Computed values

hexagonal MnNiGa in P63/mmc by r²SCAN → shear modulus 67 GPa, Young's modulus 174 GPa
ScHf6N8 in #225 by r²SCAN → shear modulus 186 GPa, Young's modulus 449 GPa
Sr2LaN2 in R-3m by r²SCAN → shear modulus 14 GPa, Young's modulus 37 GPa
SrYScTe4 in #62 by r²SCAN → shear modulus 23 GPa, Young's modulus 58 GPa
ScTa4C4 in #87 by r²SCAN → shear modulus 171 GPa, Young's modulus 416 GPa
Nb2NiSi2 in #127 by r²SCAN → shear modulus 105 GPa, Young's modulus 269 GPa
Hf3NbAl2C2 in #156 by GGA-PBEsol → shear modulus 113 GPa, Young's modulus 272 GPa
olivine iron thiosilicate by r²SCAN → shear modulus 34 GPa, Young's modulus 89 GPa
Li2Zn3F8 in #212 by r²SCAN → shear modulus 22 GPa, Young's modulus 57 GPa
strontium diazide in #70 by r²SCAN → shear modulus 19 GPa, Young's modulus 50 GPa
Li2NiGa in #216 by r²SCAN → shear modulus 40 GPa, Young's modulus 101 GPa
Cr2GeTeO8 in #65 by r2SCAN+U → shear modulus 125 GPa, Young's modulus 317 GPa